SnZnLi₂Se₂Te₂ (C2), fixed Li₂CdSnSe₂Te₂ cell | hybrid DFT (HSE06) | calculated lowest direct bandgap: 1.566 eV
Sr3La2O6 (I4/mmm) | SevenNet-0 (machine-learned potential) | frequency of the lowest Γ-point optical mode (negative values denote imaginary frequencies): -147.9 cm^-1
InIrTiSr (F-43m) | WC (remark: doubtful: it includes the strain energy of another functional's geometry) | formation enthalpy: -0.1 eV atom⁻¹
Hg₂Mg₃Te₅ (R3m) | DFT (LDA) | electron effective mass m*: 0.05 m₀
Ti₃SSe₅ (P3m1) | r²SCAN+rVV10 (remark: without LO-TO splitting) | highest phonon wavenumber at q = 0 (without LO–TO splitting): 355 cm^-1
IrMn₃ (Pm-3m) | DFT-PBEsol | density of states within about 0.2 eV of the Fermi energy: 1.407 states/eV per atom | average band velocity magnitude at E_F: 3.512 10⁵ m/s | spin polarisation in the vicinity of the Fermi level: 7.73 % | maximum local spin moment: 0.417 μ_B [measured: IrMn3 (L12 (AuCu3 type), Pm-3m): ordered moment = 2.6 μB (for Mn)]
chalcopyrite CuBSe2 (I-42d), +1.5% biaxial strain in the (001) plane, other dimensions held | r²SCAN+D3(BJ) | energy difference ΔE with respect to the unstrained lattice: 5.111 meV/atom | avg. in-plane stress (+ = tension): 3.166 GPa
Au₂HfMg (Fm-3m), fixed MgHfPd₂ cell | DFT (r2SCAN) | average nearest-neighbor distance: 2.804 angstrom | ⟨d_NN⟩ (Au site, 8-fold coordination): 2.804 angstrom
Cs₄SiCN₄ (C2/m) | PET-MAD-S 1.6 (machine-learned potential) | arithmetic mean of the Voigt and Reuss shear moduli: 6.75 GPa | Young's modulus E in the Hill approximation: 18.21 GPa | isotropic Poisson ratio (VRH): 0.350 | longitudinal wave speed c_L in a polycrystal: 2.744 km/s | polycrystalline transverse sound velocity: 1.319 km/s | elastic-constant Debye temperature T_D: 147.4 K
SrSb₂SnO₆ (R3), uniaxial strain ∥ [0001]: +1.5% | PET-OMAD-S+D3(BJ) (machine-learned potential) (remark: doubtful: it relaxed to a cell whose proportions differ from the given one's by over 8%) | V/N: 15 Å³ per atom
Re3C (P-6m2) | PET-OMAD-S (machine-learned potential) | maximum zone-centre vibrational frequency of the computational cell: 693.3 cm^-1
HfScN₂ (P6₃/mmc) | MACE-MPA-0 (machine-learned potential) | frequency of the lowest Γ-point optical mode (negative values denote imaginary frequencies): 72.50 cm^-1